Calculated properties

crystal  space group  method  result
hexagonal HfRuP  -  r2SCAN  one-dimensional rms displacement of Hf atoms at 298 K 0.063 Å; one-dimensional rms displacement of Ru atoms at 298 K 0.075 Å; one-dimensional rms displacement of P atoms at 298 K 0.067 Å
Ir3Ge7-type molybdenum antimonide  -  r2SCAN  one-dimensional rms displacement of Mo atoms at 298 K 0.065 Å; one-dimensional rms displacement of Sb atoms at 298 K 0.082 Å
Sr4CoMn2O9  P1, #1  r2SCAN+U  one-dimensional rms displacement of Sr atoms at 298 K 0.080 Å; one-dimensional rms displacement of Co atoms at 298 K 0.105 Å; one-dimensional rms displacement of Mn atoms at 298 K 0.061 Å; one-dimensional rms displacement of O atoms at 298 K 0.089 Å
Ca(SCN)2·4H2O  P3_221, #154  r2SCAN+rVV10  one-dimensional rms displacement of Ca atoms at 298 K 0.133 Å; one-dimensional rms displacement of C atoms at 298 K 0.148 Å; one-dimensional rms displacement of O atoms at 298 K 0.159 Å; one-dimensional rms displacement of N atoms at 298 K 0.182 Å; one-dimensional rms displacement of H atoms at 298 K 0.216 Å; one-dimensional rms displacement of S atoms at 298 K 0.158 Å
MnRhTeO6  P-31c, #163  r2SCAN+U  one-dimensional rms displacement of Mn atoms at 298 K 0.075 Å; one-dimensional rms displacement of Rh atoms at 298 K 0.061 Å; one-dimensional rms displacement of Te atoms at 298 K 0.061 Å; one-dimensional rms displacement of O atoms at 298 K 0.079 Å
Ba2Mg2As2O  C2/m  r2SCAN  one-dimensional rms displacement of Ba atoms at 298 K 0.107 Å; one-dimensional rms displacement of Mg atoms at 298 K 0.092 Å; one-dimensional rms displacement of As atoms at 298 K 0.092 Å; one-dimensional rms displacement of O atoms at 298 K 0.125 Å
Th3Sb4  I-43d  r2SCAN+rVV10  one-dimensional rms displacement of Th atoms at 298 K 0.079 Å; one-dimensional rms displacement of Sb atoms at 298 K 0.081 Å
BiGaCr2S6  P2_1/m, #11  r2SCAN  one-dimensional rms displacement of Bi atoms at 298 K 0.115 Å; one-dimensional rms displacement of Ga atoms at 298 K 0.096 Å; one-dimensional rms displacement of Cr atoms at 298 K 0.081 Å; one-dimensional rms displacement of S atoms at 298 K 0.092 Å
lead sulfide (PbS)  Pnma, #62  r2SCAN+rVV10  one-dimensional rms displacement of Pb atoms at 298 K 0.131 Å; one-dimensional rms displacement of S atoms at 298 K 0.124 Å
barium bromoiodide (BaIBr)  Pnma, #62  r2SCAN+rVV10  one-dimensional rms displacement of Ba atoms at 298 K 0.123 Å; one-dimensional rms displacement of I atoms at 298 K 0.131 Å; one-dimensional rms displacement of Br atoms at 298 K 0.126 Å
LaInS3  Pnma  r2SCAN  one-dimensional rms displacement of La atoms at 298 K 0.090 Å; one-dimensional rms displacement of In atoms at 298 K 0.092 Å; one-dimensional rms displacement of S atoms at 298 K 0.090 Å
BaYMn2O5  P4/nmm, #129  r2SCAN+U  one-dimensional rms displacement of Ba atoms at 298 K 0.088 Å; one-dimensional rms displacement of Y atoms at 298 K 0.069 Å; one-dimensional rms displacement of Mn atoms at 298 K 0.063 Å; one-dimensional rms displacement of O atoms at 298 K 0.091 Å
ScAl2CON  R-3m, #166  r2SCAN  one-dimensional rms displacement of Sc atoms at 298 K 0.068 Å; one-dimensional rms displacement of Al atoms at 298 K 0.058 Å; one-dimensional rms displacement of C atoms at 298 K 0.063 Å; one-dimensional rms displacement of O atoms at 298 K 0.068 Å; one-dimensional rms displacement of N atoms at 298 K 0.061 Å
HoIn3  Pm-3m, #221  r2SCAN  one-dimensional rms displacement of Ho atoms at 298 K 0.087 Å; one-dimensional rms displacement of In atoms at 298 K 0.100 Å
RbBa2BiO5  Immm, #71  r2SCAN  one-dimensional rms displacement of Rb atoms at 298 K 0.156 Å; one-dimensional rms displacement of Ba atoms at 298 K 0.084 Å; one-dimensional rms displacement of Bi atoms at 298 K 0.068 Å; one-dimensional rms displacement of O atoms at 298 K 0.117 Å
3R-WS2  R3m  r2SCAN+rVV10  one-dimensional rms displacement of W atoms at 298 K 0.063 Å; one-dimensional rms displacement of S atoms at 298 K 0.073 Å
Rb4MgF6  R-3c  r2SCAN  one-dimensional rms displacement of Rb atoms at 298 K 0.138 Å; one-dimensional rms displacement of Mg atoms at 298 K 0.102 Å; one-dimensional rms displacement of F atoms at 298 K 0.127 Å
tantalum diarsenide (TaAs2)  C2/m, #12  r2SCAN  one-dimensional rms displacement of Ta atoms at 298 K 0.052 Å; one-dimensional rms displacement of As atoms at 298 K 0.063 Å
BaSiTeO6  P312, #149  r2SCAN  one-dimensional rms displacement of Ba atoms at 298 K 0.089 Å; one-dimensional rms displacement of Si atoms at 298 K 0.067 Å; one-dimensional rms displacement of Te atoms at 298 K 0.061 Å; one-dimensional rms displacement of O atoms at 298 K 0.081 Å
BaBiMgF7  P2_1/c, #14  r2SCAN  one-dimensional rms displacement of Ba atoms at 298 K 0.112 Å; one-dimensional rms displacement of Bi atoms at 298 K 0.095 Å; one-dimensional rms displacement of Mg atoms at 298 K 0.101 Å; one-dimensional rms displacement of F atoms at 298 K 0.140 Å
BaAuF6  P-1, #2  r2SCAN  one-dimensional rms displacement of Ba atoms at 298 K 0.102 Å; one-dimensional rms displacement of Au atoms at 298 K 0.089 Å; one-dimensional rms displacement of F atoms at 298 K 0.127 Å
neodymium oxytungstate (Nd2WO6)  P2_12_12_1, #19  r2SCAN  one-dimensional rms displacement of Nd atoms at 298 K 0.071 Å; one-dimensional rms displacement of W atoms at 298 K 0.063 Å; one-dimensional rms displacement of O atoms at 298 K 0.089 Å
Li6UO6  R-3m  r2SCAN  one-dimensional rms displacement of Li atoms at 298 K 0.112 Å; one-dimensional rms displacement of U atoms at 298 K 0.064 Å; one-dimensional rms displacement of O atoms at 298 K 0.089 Å
haydeeite (Cu3Mg(OH)6Cl2)  -  r2SCAN+rVV10  one-dimensional rms displacement of Cu atoms at 298 K 0.096 Å; one-dimensional rms displacement of Mg atoms at 298 K 0.094 Å; one-dimensional rms displacement of O atoms at 298 K 0.095 Å; one-dimensional rms displacement of H atoms at 298 K 0.159 Å; one-dimensional rms displacement of Cl atoms at 298 K 0.119 Å
CoCrS3  P2_1/m, #11  r2SCAN  one-dimensional rms displacement of Co atoms at 298 K 0.066 Å; one-dimensional rms displacement of Cr atoms at 298 K 0.078 Å; one-dimensional rms displacement of S atoms at 298 K 0.076 Å
Na3PaSn2S6  C2/m  r2SCAN  one-dimensional rms displacement of Na atoms at 298 K 0.158 Å; one-dimensional rms displacement of Pa atoms at 298 K 0.089 Å; one-dimensional rms displacement of Sn atoms at 298 K 0.145 Å; one-dimensional rms displacement of S atoms at 298 K 0.120 Å
Sm2ReO5  P4/n, #85  r2SCAN  one-dimensional rms displacement of Sm atoms at 298 K 0.066 Å; one-dimensional rms displacement of Re atoms at 298 K 0.058 Å; one-dimensional rms displacement of O atoms at 298 K 0.080 Å
Li2PdGa  F-43m, #216  r2SCAN  one-dimensional rms displacement of Li atoms at 298 K 0.127 Å; one-dimensional rms displacement of Pd atoms at 298 K 0.100 Å; one-dimensional rms displacement of Ga atoms at 298 K 0.100 Å
Sc3MoO6  R-3, #148  r2SCAN+U  one-dimensional rms displacement of Sc atoms at 298 K 0.063 Å; one-dimensional rms displacement of Mo atoms at 298 K 0.057 Å; one-dimensional rms displacement of O atoms at 298 K 0.073 Å
AgPd2S3  P-3m1, #164  r2SCAN  one-dimensional rms displacement of Ag atoms at 298 K 0.133 Å; one-dimensional rms displacement of Pd atoms at 298 K 0.095 Å; one-dimensional rms displacement of S atoms at 298 K 0.106 Å
Ni2Ge3O8  C2/m  r2SCAN+U  one-dimensional rms displacement of Ni atoms at 298 K 0.066 Å; one-dimensional rms displacement of Ge atoms at 298 K 0.058 Å; one-dimensional rms displacement of O atoms at 298 K 0.068 Å
Ca6Cu2Sn7  C2/m, #12  r2SCAN  one-dimensional rms displacement of Ca atoms at 298 K 0.107 Å; one-dimensional rms displacement of Cu atoms at 298 K 0.113 Å; one-dimensional rms displacement of Sn atoms at 298 K 0.102 Å